First-principles data

KSe4SnV (Pm) by r²SCAN+rVV10 → 3p orbital population per K atom (occupied states) 6.0, band center ε_3p − E_VBM of occupied K states -13.90 eV, 5s orbital population per Sn atom (occupied states) 1.3, band center ε_5s − E_VBM of occupied Sn states -7.50 eV, 5p orbital population per Sn atom (occupied states) 2.0, 3d orbital population per V atom (occupied states) 3.6
InSc2Si (Amm2) by r2SCAN → 3d orbital population per Sc atom (occupied states) 1.8, centre of gravity of the occupied Sc 3d states with respect to the Fermi energy -1.50 eV, 5s orbital population per In atom (occupied states) 1.2, centre of gravity of the occupied In 5s states with respect to the Fermi energy -6.05 eV, 5p orbital population per In atom (occupied states) 2.5, centre of gravity of the occupied In 5p states with respect to the Fermi energy -2.59 eV
Mg8CoSn2 (C2/m) by r2SCAN → 3d orbital population per Co atom (occupied states) 8.1, centre of gravity of the occupied Co 3d states with respect to the Fermi energy -1.93 eV, 5s orbital population per Sn atom (occupied states) 1.8, centre of gravity of the occupied Sn 5s states with respect to the Fermi energy -7.66 eV, 5p orbital population per Sn atom (occupied states) 4.4, centre of gravity of the occupied Sn 5p states with respect to the Fermi energy -2.79 eV
AgBa6Sr2 (P-6m2) by r2SCAN → 5p orbital population per Ba atom (occupied states) 6.0, centre of gravity of the occupied Ba 5p states with respect to the Fermi energy -14.64 eV, 4d orbital population per Ag atom (occupied states) 9.9, centre of gravity of the occupied Ag 4d states with respect to the Fermi energy -4.96 eV